Calculated properties

| Crystal | Case | Method | Remark | Result |
|---|---|---|---|---|
| distorted, bare (100) slab of cubic TaN | Al atom (bonded to 3 C, and to N of the surface) of intact adsorbed AlMe3, coverage 0.65 per nm² | RPBE ΔSCF on r2SCAN+rVV10 geometries | its lab check passed, but had no case like this; the thin slab distorts; the surface is metastable, as it has a lower form; the slab is probably too thin, so it may be 0.4 eV off; its calibration, in a metal, may not carry over | Al 2p3/2 core-level binding energy relative to E<sub>F</sub> (calibrated against one experimental peak) 73.84 eV |
| gas-phase oxidative addition MoHCp(CO)2 + NH3 → MoH2(NH2)Cp(CO)2 | - | transition-state theory with Eckart tunneling on PW6B95-D3(BJ)//ωB97X-D3(BJ) | the same calculation in ωB97M-V missed its lab check on rates; may be far slower at low pressure; the pair may be trapped as a complex | common logarithm of the high-pressure limiting rate coefficient in cm³ molecule⁻¹ s⁻¹ at 100 °C -18.1; common logarithm of the high-pressure limiting rate coefficient in cm³ molecule⁻¹ s⁻¹ at 200 °C -17.2; common logarithm of the high-pressure limiting rate coefficient in cm³ molecule⁻¹ s⁻¹ at 300 °C -16.5; common logarithm of the high-pressure limiting rate coefficient in cm³ molecule⁻¹ s⁻¹ at 400 °C -16.0 |
| α-cristobalite SiO2(101) with 4.9 NH2 per nm² | band of the symmetric N-H stretch of weakly hydrogen-bonded NH2 bonded to Si (the lower in wavenumber of 2 such; 4 modes per cell) at the reacting site before the step N-H* + HfCl4 → N-HfCl3* + HCl, 1.6 nm² cell | r2SCAN+rVV10 | such values missed their lab check in r2SCAN+rVV10; one of several forms of this termination | intensity-weighted average harmonic wavenumber 3421 cm-1; harmonic wavenumber after deuteration (H → D) 2484 cm-1 |
| Br2 adsorbed on Si(111), with one H on each top Si atom | coverage 0.87 per nm², intact | RPBE-D3//r2SCAN+rVV10 | not checked against measurements; at best metastable, as a reacted form is lower in r2SCAN+rVV10 | adsorption energy, negative when adsorption is favourable -0.29 eV |